According to r2SCAN+rVV10 with HSE06 band edges, Mg<sub>2</sub>GeO<sub>4</sub>(110) [Fd-3m] with a ZnGa<sub>2</sub>O<sub>4</sub>(110) [Fd-3m] overlayer has a valence band offset of ZnGa<sub>2</sub>O<sub>4</sub> with respect to Mg<sub>2</sub>GeO<sub>4</sub> of 0.601 eV and a conduction band offset of ZnGa<sub>2</sub>O<sub>4</sub> with respect to Mg<sub>2</sub>GeO<sub>4</sub> of -0.229 eV.
At the r2SCAN+rVV10 with HSE06 band edges level, Cu<sub>2</sub>MgSiSe<sub>4</sub>(010) [Pmn2<sub>1</sub>] with a MgGeO<sub>3</sub>(11-1) [C2/c] overlayer shows a valence band offset of MgGeO<sub>3</sub> with respect to Cu<sub>2</sub>MgSiSe<sub>4</sub> of -3.03 eV and a conduction band offset of MgGeO<sub>3</sub> with respect to Cu<sub>2</sub>MgSiSe<sub>4</sub> of -0.560 eV.
According to r2SCAN+rVV10 with HSE06 band edges, MoO<sub>3</sub>(100) [Pnma] with a WS<sub>2</sub>(0001) [P6<sub>3</sub>/mmc] overlayer has a valence band offset of WS<sub>2</sub> with respect to MoO<sub>3</sub> of 2.90 eV and a conduction band offset of WS<sub>2</sub> with respect to MoO<sub>3</sub> of 1.20 eV.
According to r2SCAN+rVV10 with HSE06 band edges, HgCdTe<sub>2</sub>(112) [P-4m2] [zincblende (110)] with a LaAlO<sub>3</sub>(110) [Pm-3m] overlayer has a valence band offset of LaAlO<sub>3</sub> with respect to HgCdTe<sub>2</sub> of -2.68 eV and a conduction band offset of LaAlO<sub>3</sub> with respect to HgCdTe<sub>2</sub> of 1.76 eV.
At the r2SCAN+rVV10 with HSE06 band edges level, Pnma LaCrO3(100) on P-4m2 AlGaAs2(112) [zincblende (110)] shows a valence band offset of LaCrO<sub>3</sub> with respect to AlGaAs<sub>2</sub> of -2.53 eV and a conduction band offset of LaCrO<sub>3</sub> with respect to AlGaAs<sub>2</sub> of 0.124 eV.
At the r2SCAN+rVV10 with HSE06 band edges level, CaSe(100) [Fm-3m] with a CaCN<sub>2</sub>(01-12) [R-3m] overlayer shows a valence band offset of CaCN<sub>2</sub> with respect to CaSe of -1.12 eV and a conduction band offset of CaCN<sub>2</sub> with respect to CaSe of 0.883 eV.
At the r2SCAN+rVV10 with HSE06 band edges level, SnO<sub>2</sub>(100) [P4<sub>2</sub>/mnm] with a Pr<sub>2</sub>O<sub>2</sub>S(01-11) [P-3m1] overlayer (remark: 4f levels left out) shows a valence band offset of Pr<sub>2</sub>O<sub>2</sub>S with respect to SnO<sub>2</sub> of 2.51 eV and a conduction band offset of Pr<sub>2</sub>O<sub>2</sub>S with respect to SnO<sub>2</sub> of 3.53 eV.
According to r2SCAN+rVV10 with HSE06 band edges, Pnma MoO3(100) on Pmn21 Cu2ZnSiS4(010) has a valence band offset of MoO<sub>3</sub> with respect to Cu<sub>2</sub>ZnSiS<sub>4</sub> of -2.86 eV and a conduction band offset of MoO<sub>3</sub> with respect to Cu<sub>2</sub>ZnSiS<sub>4</sub> of -2.36 eV.
At the r2SCAN+rVV10 with HSE06 band edges level, CdSe(100) [F-43m] with a Ba<sub>2</sub>In<sub>2</sub>O<sub>5</sub>(100) [Ima2] overlayer shows a valence band offset of Ba<sub>2</sub>In<sub>2</sub>O<sub>5</sub> with respect to CdSe of 0.723 eV and a conduction band offset of Ba<sub>2</sub>In<sub>2</sub>O<sub>5</sub> with respect to CdSe of 1.51 eV.
According to r2SCAN+rVV10 with HSE06 band edges, YCuS<sub>2</sub>(100) [Pnma] with a CaZnF<sub>4</sub>(112) [I4<sub>1</sub>/a] overlayer, fit 2 has a valence band offset of CaZnF<sub>4</sub> with respect to YCuS<sub>2</sub> of -4.56 eV and a conduction band offset of CaZnF<sub>4</sub> with respect to YCuS<sub>2</sub> of 0.614 eV.
At the r2SCAN+rVV10 with HSE06 band edges level, TiO<sub>2</sub>(112) [I4<sub>1</sub>/amd] with a CaO(100) [Fm-3m] overlayer shows a valence band offset of CaO with respect to TiO<sub>2</sub> of 2.60 eV and a conduction band offset of CaO with respect to TiO<sub>2</sub> of 4.32 eV.
According to r2SCAN+rVV10 with HSE06 band edges, Tb<sub>2</sub>O<sub>2</sub>Te(101) [I4/mmm] with a LiBr(100) [Fm-3m] overlayer, fit 2 (remark: 4f levels left out) has a valence band offset of LiBr with respect to Tb<sub>2</sub>O<sub>2</sub>Te of -2.66 eV and a conduction band offset of LiBr with respect to Tb<sub>2</sub>O<sub>2</sub>Te of 1.71 eV.
At the r2SCAN+rVV10 with HSE06 band edges level, Ge(100) [Fd-3m] with a Sr<sub>3</sub>Sn<sub>2</sub>O<sub>7</sub>(100) [Cmcm] overlayer shows a valence band offset of Sr<sub>3</sub>Sn<sub>2</sub>O<sub>7</sub> with respect to Ge of -4.27 eV and a conduction band offset of Sr<sub>3</sub>Sn<sub>2</sub>O<sub>7</sub> with respect to Ge of -0.811 eV.
At the r2SCAN+rVV10 with HSE06 band edges level, MgO(100) [Fm-3m] with a PtS(001) [P4<sub>2</sub>/mmc] overlayer shows a valence band offset of PtS with respect to MgO of 0.169 eV and a conduction band offset of PtS with respect to MgO of -4.96 eV.
According to r2SCAN+rVV10 with HSE06 band edges, CuInSe<sub>2</sub>(110) [I-42d] with a ZnSe(110) [F-43m] overlayer has a valence band offset of ZnSe with respect to CuInSe<sub>2</sub> of -0.634 eV and a conduction band offset of ZnSe with respect to CuInSe<sub>2</sub> of 0.966 eV. In experiments on the interface of ZnSe with CuInSe2, the valence band offset is 0.7 eV (in size, core-level XPS) and the conduction band offset is 0.84 eV (ZnSe's edge is the higher, from XPS valence offset and band gaps).
At the r2SCAN+rVV10 with HSE06 band edges level, YOF(0001) [R-3m] with a Ca<sub>3</sub>SiO(110) [Pnma] overlayer shows a valence band offset of Ca<sub>3</sub>SiO with respect to YOF of 5.65 eV and a conduction band offset of Ca<sub>3</sub>SiO with respect to YOF of -0.455 eV.